Calculated properties

[DFT (r2SCAN)] strontium titanium nitride SrTiN₂ in P4/nmm: shear modulus = 56 GPa, Young's modulus = 148 GPa
[HSEsol] AtCd₂₆CuSe₂₆ in F-43m: magnetic moment = 0.0 μB/atom